formula, space group, case, method, remark, result, experiment
ordered PbSn2S1.5Se1.5, P2/m, -, r2SCAN meta-GGA, -, atomic volume 26.6 Å3/atom, -
BaBi2O6(010) surface, Fddd, 4.0 Å thick, DFT (PBEsol), -, surface energy 0.67 J m⁻², -
Cd2ZnSe3(10-10) surface, P31m, 18.8 Å thick, DFT (PBEsol), -, IP 5.66 eV, -
α-lead(II) oxide, -, -, evGW@r2SCAN, -, theoretical maximum gap around the Fermi energy 1.741 eV; theoretical energy gap between occupied and unoccupied states 1.741 eV, "band gap 1.92 eV (α-PbO litharge, tetragonal)"
ordered Zr1.5Ti1.5TaN, Fmmm, -, TM, doubtful: it includes the strain energy of another functional's geometry, E_form -0.71 eV/atom, -
ordered Sn0.6Si0.2Ge0.2, R3m, -, r2SCAN meta-GGA, -, ΔE_mix vs. R3m Sn3Ge2 and R3m Sn3Si2 2.950 meV per atom, -
half-Heusler TiNiGe, F-43m, -, SevenNet-0 (machine-learned potential), -, atomic volume 15.3 Å3/atom, -
PdAgTl2Cl6, Fm-3m, "Sn substituting for Tl, 1 in 8", DFT (PBEsol), -, density of states within about 0.4 eV of the Fermi energy 0.241 states/eV per atom, -
HfNi2Si2, I4/mmm, "Bi substituting for Ni, 10% Bi", r2SCAN meta-GGA, -, density of states within about 0.4 eV of the Fermi energy 0.391 states/eV per atom, -
gallium tantalate (GaTaO4), Pna21, "(010)-oriented surface, 13.9 Å thick", DFT (PBEsol), -, surface energy 1.68 J m⁻², -
YZnNiGe2(100) surface, I-4m2, 6.0 Å thick, HISS, doubtful, density of states within about 0.2 eV of the Fermi energy 0.358 states/eV per atom, -
VGaO3, Cmcm, -, DFT (PBEsol), not the ground state, density of states within about 0.2 eV of the Fermi energy 0.297 states/eV per atom; spin polarization around the Fermi energy 99.16 %; Voigt–Reuss–Hill shear modulus 81.89 GPa; E_VRH 216.9 GPa; maximum site-projected spin moment 1.644 Bohr magnetons; Poisson's ratio νH in the Hill approximation 0.324, -
Fe3PtPd3Ni5, Pm, "point defect Fe_Pd^{0} (next to 4 Fe, 3 Ni, 3 Pd and 2 Pt), 24-atom supercell", r2SCAN meta-GGA, -, density of states within about 0.4 eV of the Fermi energy 0.634 states/eV per atom; spin polarization around the Fermi energy -55.63 %; total magnetization of the cell 32.7 Bohr magnetons; maximum site-projected spin moment 3.374 Bohr magnetons, -
SrHBr2, Pm, -, r2SCAN meta-GGA, -, ΘD (elastic) 191.2 K, -
CdPt2Ga, Fmmm, -, rev-vdW-DF2, -, density of states within about 0.4 eV of the Fermi energy 0.312 states/eV per atom, -
Ca2LaCu(110) surface, P4mm, 10.2 Å thick, vdW-DF3-opt1, -, density of states within about 0.2 eV of the Fermi energy 1.261 states/eV per atom, -
Rb2NaRhCl6, P-3m1, "(10-10) surface, 18.0 Å film", DFT (PBEsol), -, theoretical band gap Eg 1.71 eV, -
SrBiAs(001) surface, Cmcm, 10.8 Å thick, optB88-vdW, doubtful, density of states within about 0.2 eV of the Fermi energy 0.606 states/eV per atom, -
Ag3AuC4N4S4, P1, -, DFT (PBEsol), -, harmonic mean of the directional hole effective masses 0.940 m_e; ΔE_mix vs. C2/c AgCNS and C2/c AuCNS 2.552 meV per atom, -
Zr3SSe5, P31m, "atomically thin sheet, 2 ML", rev-vdW-DF2, -, IP 5.85 eV, -
Nb2Mn3Pd, P63/mmc, "point defect Ag_Pd, 1 of 6 replaced", HISS, "doubtful: the average over energy may be far from the value at the Fermi level itself, and can even change the other way", density of states within about 0.4 eV of the Fermi energy 0.682 states/eV per atom, -
GeBi2Se4, R-3m, under +0.8% of biaxial strain in the (0001) plane (on the ordered crystal's own axes), r2SCAN meta-GGA, -, density of states within about 0.4 eV of the Fermi energy 0.438 states/eV per atom, -
PtCu4(101) surface, I4/mmm, 10.8 Å thick, DFT (PBEsol), -, density of states within about 0.2 eV of the Fermi energy 0.397 states/eV per atom, -
Ta2Mn3Ge, P63/mmc, "point defect V_Ta^{0}, 36-atom supercell", PBEsol+DMFT, -, largest local d moment surviving at long times in the paramagnet 1.225 Bohr magnetons; largest unscreened (instantaneous) d-shell local moment 2.330 Bohr magnetons, -